Computed values

amorphous Al72Sr17Si11 oxide / r²SCAN with HSE06's shift (remark: a learned potential made the glass) / calculated Tauc gap: 5.60 eV / refractive index at 633 nm: 1.653
amorphous 33.6B2O3–23K2O–36.1SiO2–7.4Al2O3 (mol%) / r²SCAN with HSE06's shift (remark: a learned potential made the glass) / calculated Tauc gap: 6.67 eV / refractive index at 633 nm: 1.464
amorphous Ta71Zn29 oxide / r²SCAN with HSE06's shift (remark: a learned potential made the glass) / calculated Tauc gap: 4.66 eV / refractive index at 633 nm: 2.097
amorphous 61.3Al2O3–38.7HfO2 (mol%) / r²SCAN with HSE06's shift (remark: a learned potential made the glass) / calculated Tauc gap: 5.95 eV / refractive index at 633 nm: 1.790
amorphous 80SiO2–20GeO2 (mol%) / r²SCAN with HSE06's shift (remark: a learned potential made the glass) / calculated Tauc gap: 6.25 eV / refractive index at 633 nm: 1.495
amorphous Sb35Te54S11 / r²SCAN with HSE06's shift (remark: a learned potential made the glass; this method failed a lab check: Tauc gap, between like materials) / calculated Tauc gap: 0.732 eV
amorphous 35.1La2O3–41.9TiO2–23HfO2 (mol%) / r²SCAN with HSE06's shift (remark: a learned potential made the glass) / calculated Tauc gap: 4.72 eV / refractive index at 633 nm: 2.110
amorphous 83.5Ta2O5–16.5SiO2 (mol%) / r²SCAN with HSE06's shift (remark: a learned potential made the glass) / calculated Tauc gap: 4.75 eV / refractive index at 633 nm: 2.053
amorphous 41.8Al2O3–50.7SiO2–7.5Y2O3 (mol%) / r²SCAN with HSE06's shift (remark: a learned potential made the glass) / calculated Tauc gap: 6.31 eV / refractive index at 633 nm: 1.646
amorphous 42.9Ta2O5–47.1PbO–10SiO2 (mol%) / r²SCAN with HSE06's shift (remark: a learned potential made the glass) / calculated Tauc gap: 4.20 eV / refractive index at 633 nm: 2.081
amorphous Ge22Sb22Te56 / r²SCAN with HSE06's shift (remark: a learned potential made the glass; this method failed a lab check: Tauc gap, between like materials) / calculated Tauc gap: 0.618 eV
amorphous 25La2O3–42.5SiO2–32.5HfO2 (mol%) / r²SCAN with HSE06's shift (remark: a learned potential made the glass) / calculated Tauc gap: 5.87 eV / refractive index at 633 nm: 1.881
amorphous Ge22As6Te49Se23 / r²SCAN with HSE06's shift (remark: a learned potential made the glass; this method failed a lab check: Tauc gap, between like materials) / calculated Tauc gap: 0.756 eV
amorphous Si41Hf40Zr19 oxynitride with 46% N / r²SCAN with HSE06's shift (remark: a learned potential made the glass) / calculated Tauc gap: 3.42 eV / refractive index at 633 nm: 2.224
amorphous Si81Zn19 oxide / r²SCAN with HSE06's shift (remark: a learned potential made the glass) / calculated Tauc gap: 5.49 eV / refractive index at 633 nm: 1.501
amorphous 72.9SiO2–10.5Li2O–16.6ZrO2 (mol%) / r²SCAN with HSE06's shift (remark: a learned potential made the glass) / calculated Tauc gap: 6.10 eV / refractive index at 633 nm: 1.611
amorphous Si50Sr20Ca16Y14 oxide / r²SCAN with HSE06's shift (remark: a learned potential made the glass) / calculated Tauc gap: 6.29 eV / refractive index at 633 nm: 1.674
amorphous 52.7La2O3–47.3ZrO2 (mol%) / r²SCAN with HSE06's shift (remark: a learned potential made the glass) / calculated Tauc gap: 5.18 eV / refractive index at 633 nm: 2.088
amorphous 58.9SiO2–35.8BaO–5.3B2O3 (mol%) / r²SCAN with HSE06's shift (remark: a learned potential made the glass) / calculated Tauc gap: 6.10 eV / refractive index at 633 nm: 1.615
amorphous Si63Al37 oxynitride with 42% N / r²SCAN with HSE06's shift (remark: a learned potential made the glass) / calculated Tauc gap: 5.39 eV / refractive index at 633 nm: 1.789
amorphous Hf0.5Ba0.24Si0.18Zr0.08O1.237N0.349 / r²SCAN with HSE06's shift (remark: a learned potential made the glass) / calculated Tauc gap: 4.03 eV / refractive index at 633 nm: 2.043
amorphous HfO0.839N0.774 / r²SCAN with HSE06's shift (remark: a learned potential made the glass) / calculated Tauc gap: 3.18 eV / refractive index at 633 nm: 2.482
amorphous Si0.7Y0.16Mg0.14O0.41N0.913 / r²SCAN with HSE06's shift (remark: a learned potential made the glass) / calculated Tauc gap: 4.43 eV / refractive index at 633 nm: 1.978
amorphous Ta37Hf35Ge22W6 oxide / r²SCAN with HSE06's shift (remark: a learned potential made the glass) / calculated Tauc gap: 4.47 eV / refractive index at 633 nm: 1.993
amorphous 87SiO2–13Al2O3 (mol%) / r²SCAN with HSE06's shift (remark: a learned potential made the glass) / calculated Tauc gap: 6.76 eV / refractive index at 633 nm: 1.508
amorphous Zr36La26Si26Al12 oxide / r²SCAN with HSE06's shift (remark: a learned potential made the glass) / calculated Tauc gap: 5.48 eV / refractive index at 633 nm: 1.930
amorphous Si42Al23Mg23Sr12 oxynitride with 44% N / r²SCAN with HSE06's shift (remark: a learned potential made the glass) / calculated Tauc gap: 4.66 eV / refractive index at 633 nm: 1.812
amorphous 50La2O3–37Al2O3–13Ga2O3 (mol%) / r²SCAN with HSE06's shift (remark: a learned potential made the glass) / calculated Tauc gap: 5.49 eV / refractive index at 633 nm: 1.896
amorphous Ge20Se50Te30 / r²SCAN with HSE06's shift (remark: a learned potential made the glass; this method failed a lab check: Tauc gap, between like materials) / calculated Tauc gap: 1.04 eV
amorphous Hf0.69Sc0.31O1.274N0.381 / r²SCAN with HSE06's shift (remark: a learned potential made the glass) / calculated Tauc gap: 3.84 eV / refractive index at 633 nm: 2.267
amorphous 39.9Al2O3–60.1HfO2 (mol%) / r²SCAN with HSE06's shift (remark: a learned potential made the glass) / calculated Tauc gap: 5.77 eV / refractive index at 633 nm: 1.894
amorphous 52Ta2O5–48Ga2O3 (mol%) / r²SCAN with HSE06's shift (remark: a learned potential made the glass) / calculated Tauc gap: 4.91 eV / refractive index at 633 nm: 1.978